Computed values

PBE run on molybdenum ditelluride, two-dimensional (2D) nanosheet finished: reciprocal of the direction-averaged inverse hole effective mass = 0.681 mₑ
PBE+D3(BJ) run on HfSSe [C2/m], at 6 GPa finished: longest center-to-vertex distance in the Hf coordination polyhedron = 2.623 Å, ΔV/V = -11.08 %
PET-OMAD-S (machine-learned potential) run on CdSnAsBi [R3m, No. 160] finished: minimum optical phonon frequency ω_min at the Γ point (imaginary modes negative) = 30.67 cm-1
PBEsol run on BaWO3 [Pm-3m, No. 221] finished: atomic volume = 13 Å^3/atom
PW91 run on ordered Sn0.25Si0.25Ge0.5 [R3m, No. 160], (10-10) biaxial strain, ε = +2% finished: calculated band gap E_g = 0.0 eV
PBEsol run on C, sheet, -2.4% biaxial strain in its plane finished: minimum optical phonon frequency ω_min at the Γ point (imaginary modes negative) = 865.1 cm-1
MACE-MPA-0 (machine-learned potential) run on NiCuAl2 [P4/mmm, No. 123], (100) biaxial strain, ε = +0.5% finished: atomic volume = 13 Å^3/atom
SevenNet-l3i5 (machine-learned potential) run on SnGe3Si8 [P3m1, No. 156] finished: bulk modulus B = 74 GPa